Simulation summary

crystal  case  functional  remark  core-level Zr 3d binding-energy shift (relative to the perfect crystal) [eV]
monoclinic zirconium oxide  Ta–vacancy complex (Ta_Zr–Vac_O), charge +1, on the O site with 4 Zr at 2.15 to 2.27 Å, atom: Zr with 6 O at 2.05 to 2.25 Å, 2.2 Å from the defect  HSE06 ΔSCF on r²SCAN geometries  such values missed their lab check, which had only other elements  -0.76